Calculated properties

Calculations on ScZr3Sn2 (P-4m2) with DFT-PBEsol (remark: without LO-TO splitting) yield a maximum zone-center phonon frequency (no LO-TO splitting) of 251 1/cm. With DFT-PBEsol, we obtain for CuBiS2 (I-42d, No. 122) (remark: without LO-TO splitting) a maximum zone-center phonon frequency (no LO-TO splitting) of 286 1/cm. Calculations on La2ZnGa (Pmm2, No. 25) with SOGGA yield a formation energy from the elements of -0.4 eV per atom. Calculations on WMo (Cmmm, No. 65) with DFT (LDA) yield an average volume per atom of 15 Å³ per atom. With RPA@r²SCAN, we obtain for HfZrCB (P4/mmm, No. 123) a formation energy from the elements of -0.7 eV per atom. With PET-MAD-S 1.6 (machine-learned potential), we obtain for Rb2KAt3 (P-3m1) a c44 of 6.81 GPa, a polycrystalline Poisson's ratio ν (Hill average) of 0.377, a polycrystalline P-wave velocity of 1.691 km/s, a transverse acoustic velocity vT in polycrystalline form of 0.752 km/s and a ΘD (elastic) of 66.50 K. Calculations on SrZrPd2 (P4/mmm, No. 123) (-1% biaxial strain in the (001) plane) with PBEsol+DMFT yield a maximum PM-phase persistent d-shell moment of 0.000 μB, a maximum equal-time d-shell moment of 0.696 μB and a quasiparticle mass renormalization of 1.005. With DFT-HSE06, we obtain for Re2FeSn3 (Cmmm) a magnetic moment per atom of 0.6 μB per atom. With mBEEF, we obtain for CaAl2Si2-type BaCd2As2 (P-3m1, No. 164) (at 0.5 GPa) an average volume per atom of 28 Å³ per atom. Calculations on RuCuAl6 (Cmmm, No. 65) with PET-OMAD-S (machine-learned potential) yield an average volume per atom of 15 Å³ per atom. With RPA@r²SCAN, we obtain for SrPdTe (F-43m, No. 216) a formation energy from the elements of -1.2 eV per atom. With r²SCAN+rVV10, we obtain for YInI4 (C2/m) a formation energy from the elements of -1.5 eV per atom. Calculations on Hf3V3C5N (P4/mmm, No. 123) with HSE12 (remark: doubtful) yield a magnetic moment per atom of 0.3 μB per atom. With DFT-HSE06, we obtain for spinel ZnGa2O4 (Fd-3m) (+3% uniaxial strain along [110], other dimensions held) a mean nearest-neighbour (NN) spacing of 1.992 Å, a smallest first-neighbour distance of gallium of 1.991 Å and a maximum first-shell bond length around gallium of 2.018 Å. With WC, we obtain for InAuSn (F-43m) a formation energy from the elements of -0.2 eV per atom. Calculations on Sc2SiS (R-3m) with DFT-HSE06 yield an average volume per atom of 19 Å³ per atom. Calculations on Ti4Ru (R-3m) with rev-vdW-DF2 yield a formation energy from the elements of -0.3 eV per atom. With DFT-PBEsol, we obtain for Na2HgTe2 (I4/mmm, No. 139) a computed smallest direct gap of 1.288 eV. Calculations on Al2SSe2 (Imm2, No. 44) with mBJ yield a harmonic mean of the directional hole effective masses of 1.496 m0. With DFT-r2SCAN, we obtain for Rb4I3BrF4 (Amm2) (+1% uniaxial strain along [001]) a frequency of the lowest Γ-point optical mode (negative values denote imaginary frequencies) of 26.38 1/cm, an average ε∞ of 2.809 and a directionally averaged long-wavelength refractive index of 1.676. With r²SCAN+rVV10, we obtain for ZrRuI6 (P31m, No. 157) an a of 7.157 Å, a c-axis length of 6.488 Å, a mass density of 5.503 g cm⁻³ and a mean nearest-neighbour (NN) spacing of 2.743 Å. Calculations on ThCr2Si2-type SmIr2Si2 with DFT-HSE06 yield an average volume per atom of 17 Å³ per atom. With r²SCAN+D3(BJ)+SOC, we obtain for HfThCl8 (I-4m2) (remark: doubtful: it includes the strain energy of another functional's geometry) a formation energy from the elements of -2.3 eV per atom. With optB88-vdW, we obtain for TaTi3Si4 (Pm, No. 6) a near-Fermi-level density of states (DOS, window half-width ≈ 0.2 eV) of 0.515 states/eV per atom. With DFT-PBEsol, we obtain for SrMg5 (P6/mmm) a computed Eg of 0.0 eV. With DFT (LDA), we obtain for W3Rh (Fm-3m) a near-Fermi-level density of states (DOS, window half-width ≈ 0.2 eV) of 1.472 states/eV per atom and a mean magnitude of the group velocity on the Fermi surface of 2.800 10⁵ m/s. With TASK, we obtain for Cs4TlI5 (I4, No. 79) (remark: doubtful) an effective mass of electrons of 0.72 m0. Calculations on CoIrGe2 (Pmn21, No. 31) (-2% uniaxial strain along [010]) with DFT-r2SCAN yield a maximum first-shell bond length around iridium of 3.150 Å and a ⟨ε⊥⟩ of 1.050 %. Calculations on HfSnS4 (Cmmm) with DFT-PBEsol yield a near-Fermi-level density of states (DOS, window half-width ≈ 0.2 eV) of 0.080 states/eV per atom. With DFT-HSE06, we obtain for CaCu2As2 (P-3m1, No. 164) (on the lattice of CaMn2As2) a near-Fermi-level density of states (DOS, window half-width ≈ 0.2 eV) of 0.610 states/eV per atom. With DFT-PBEsol, we obtain for Sr4OSe3 (R-3m, No. 166) (remark: without LO-TO splitting) a maximum zone-center phonon frequency (no LO-TO splitting) of 298 1/cm. Calculations on WO3 (tungsten(VI) oxide) (Pbcm, No. 57) (+0.75% uniaxial strain along [100]) with mTASK yield a computed Eg of 2.2 eV. In experiments on unstrained WO3 (monoclinic, P21/c), the band gap is 2.8 eV.